When PtHfS4 [P2/m, no. 10] (+0.75% biaxial strain in the (100) plane) is calculated with r2SCAN+D3(BJ), the computed smallest direct gap is 1.225 eV.

In the lab, unstrained BaTiO3 (P4mm) shows a smallest direct gap of 3.05 eV (298 K, optical absorption). When tetragonal BaTiO3 [P4mm] (-1% biaxial strain in the (001) plane) is calculated with GW (G0W0@PBE), the computed smallest direct gap is 3.848 eV.

We ran GW (G0W0@PBE) on In3GaSe2S2 [P3m1] and found that its computed smallest direct gap is 1.296 eV.

Experimentally, HgI2 (P42/nmc) has a band gap of 2.1 eV (red tetragonal, 300 K). We ran GW (G0W0@PBE) on α-mercury diiodide and found that its computed smallest direct gap is 1.875 eV.

When H4SnN2F2 [C2/m] is calculated with HSE06@PBE, the computed smallest direct gap is 4.677 eV.

We ran DFT-PBEsol on Al2GaScN4 [Pm, no. 6] and found that its computed smallest direct gap is 2.920 eV.

When Pb2HfTiO6 [P4/mmm] is calculated with DFT-PBEsol, the computed smallest direct gap is 1.614 eV.

When GaInCu2O4 [P-3m1, no. 164] (on the lattice of Cu2InAlO4) is calculated with PBE0, the computed smallest direct gap is 4.001 eV.

Measurements on unstrained TiO2 (rutile, P42/mnm) find a smallest direct gap of 3.2 eV. We ran DFT-PBE on rutile (titanium(IV) oxide) (-1% biaxial strain in the (001) plane) and found that its computed smallest direct gap is 1.927 eV.

When CuInRbKCl6 [F-43m, no. 216] is calculated with DFT (r2SCAN) (remark: doubtful: the gap is so narrow that the bands may be crossed or inverted), the computed smallest direct gap is 0.100 eV.

In experiments on Sn3N4 (γ, spinel, Fd-3m) at ambient pressure, the band gap is 1.55 eV. When Sn3N4 (tritin tetranitride) [P63/m, no. 176] (at 20 GPa, started as P63) is calculated with DFT-PBEsol, the computed smallest direct gap is 1.514 eV.

We ran DFT (r2SCAN) on SnSiO4 [P21, no. 4] and found that its computed smallest direct gap is 3.218 eV.

We ran WC on CdMn2O4 [Fddd] and found that its computed smallest direct gap is 0.903 eV.

We ran DFT-PBEsol on CuAu-ordered GaAlN2 [P-4m2] and found that its computed smallest direct gap is 2.798 eV.

We ran DFT-PBE on a sheet of SnHgSeTe (remark: doubtful: the gap is so narrow that the bands may be crossed or inverted) and found that its computed smallest direct gap is 0.309 eV.

When Y2InGaO6 [P-6m2] is calculated with DFT-PBE, the computed smallest direct gap is 2.472 eV.